Computed values

Li4CdGe2Te2Se5 (space group P1) was studied in r2SCAN+rVV10, where its mean atomic volume equals 25.6 Å³/atom. Co4(HPO2Cl)(H2PO2)3Cl4·4H2O (space group P1) was studied in r2SCAN+U+rVV10, where its modulus of rigidity equals 9 GPa and its Young's modulus equals 23 GPa. Within HSE06, NaSn2I4Br (space group Cmcm) is found to have a calculated Eg (direct) of 1.76 eV. YBiTeO6 (space group P212121) was studied in HSE06, where its mean atomic volume equals 14.2 Å³/atom.